DFT results

[LDA] Si5C [No. 119], neutral interstitial copper atom, in the silicon-rich limit, using a cell of 30 atoms (remark: doubtful: it includes the strain energy of another functional's geometry): energy of formation = 0.68 eV
[PBE] AlGaAs2 [No. 10], neutral vacancy on the gallium sublattice, 32-atom supercell, elemental reference states (remark: doubtful: it includes the strain energy of another functional's geometry): energy of formation = 2.11 eV
[PBE] B6P (boron subphosphide) [No. 166], neutral vacancy on the phosphorus sublattice, in the phosphorus-rich limit, using a cell of 28 atoms: energy of formation = 6.34 eV
[SevenNet-0 (machine-learned potential)] Ga3InZn2O8 [No. 166], neutral interstitial lithium atom, 28-atom supercell, elemental reference states: energy of formation = -0.35 eV
[PBE+D3(BJ)] Ga3InSe2S2 [No. 156], neutral vacancy on the sulfur sublattice (next to 3 Ga), 32-atom supercell, elemental reference states: energy of formation = 3.37 eV
[PBEsol] Al5Ag2 [No. 166], neutral vacancy on the aluminum sublattice (site 1 of 3), in the aluminum-rich limit, using a cell of 28 atoms: energy of formation = 0.85 eV
[PBE] AlTi3N4 [No. 156], neutral vacancy on the nitrogen sublattice (site 3 of 4), 32-atom supercell, elemental reference states (remark: doubtful: it includes the strain energy of another functional's geometry): energy of formation = 4.02 eV
[PET-OMAD-S (machine-learned potential)] AuMg5 [No. 155], neutral vacancy on the magnesium sublattice (next to 2 Au and 10 Mg), in the magnesium-rich limit, using a cell of 24 atoms: energy of formation = 0.69 eV
[PBEsol] D019 yttrium trialuminide, neutral antisite aluminum on the yttrium sublattice, in the yttrium-rich limit, using a cell of 24 atoms: energy of formation = 3.19 eV
[PET-OMat-S (machine-learned potential)] MoWGeSi3 [No. 99], neutral vacancy on the molybdenum sublattice, 24-atom supercell, elemental reference states: energy of formation = 3.29 eV
[PBE+D3(BJ)] NbOI2 [P1], neutral Nb vacancy, 32-atom cell, from the pure elements: energy of formation = 5.36 eV
[PBEsol] PdCo [No. 166], neutral interstitial nitrogen atom, in the palladium-rich limit, using a cell of 32 atoms (remark: doubtful): energy of formation = 0.64 eV
[PBE] InSn3 [No. 221], neutral interstitial carbon atom, in the indium-rich limit, using a cell of 32 atoms (remark: doubtful): energy of formation = 2.62 eV
[PBE] CoSbS (cobalt sulfoantimonide) [No. 198], neutral antisite sulfur on the cobalt sublattice, 24-atom supercell, elemental reference states: energy of formation = 2.19 eV
[PBEsol] TaTiAl6 [P-6m2], neutral Ta-on-Al antisite (site 1 of 2), 24-atom cell, from the pure elements: energy of formation = 0.12 eV
[PBEsol] PbZnPd6 [No. 123], neutral antisite palladium on the lead sublattice, 32-atom supercell, elemental reference states: energy of formation = 1.04 eV
[rVV10] MoWTe4 [No. 187], neutral vacancy on the tellurium sublattice (next to 3 W), 24-atom supercell, elemental reference states: energy of formation = 2.66 eV
[PBEsol] Ti2Ta2C3 [R3m], neutral C vacancy (site 3 of 3), 28-atom cell, from the pure elements: energy of formation = 0.73 eV
[MACE-MPA-0 (machine-learned potential)] GaAlN2 [Pmc21], neutral N vacancy (site 2 of 2), 32-atom cell, from the pure elements: energy of formation = 4.28 eV
[LAK] Ga2InN3 [No. 119], neutral vacancy on the indium sublattice, 30-atom supercell, elemental reference states (remark: doubtful: it includes the strain energy of another functional's geometry): energy of formation = 5.45 eV
[PBEsol] SiC (carborundum) [No. 5], neutral antisite silicon on the carbon sublattice (site 1 of 3), in the carbon-rich limit, using a cell of 30 atoms: energy of formation = 2.63 eV
[MACE-MPA-0 (machine-learned potential)] MoTaS4 [No. 187], neutral antisite molybdenum on the tantalum sublattice, 24-atom supercell, elemental reference states (remark: doubtful: it includes the strain energy of another functional's geometry): energy of formation = 0.22 eV
[PBE] germanium-IV, neutral vacancy, 32-atom supercell, elemental reference states (remark: doubtful: it includes the strain energy of another functional's geometry): energy of formation = 0.48 eV [expt.: Ge (Fd-3m): vacancy formation energy = 192.9 kJ/mol]
[r2SCAN+D3(BJ)] rhombohedral diantimony triselenide, neutral interstitial hydrogen atom, in the selenium-rich limit, using a cell of 35 atoms (remark: doubtful: it includes the strain energy of another functional's geometry): energy of formation = 1.27 eV